orthorhombic AlAgSeTe in I2<sub>1</sub>2<sub>1</sub>2<sub>1</sub> by r²SCAN => volume per atom 27.6 Å3/atom
hexagonal titanium digermanide (TiGe<sub>2</sub>) in P6<sub>2</sub>22 by WC => mean density of states in a window of roughly ±0.2 eV centred on E<sub>F</sub> 0.471 states/eV per atom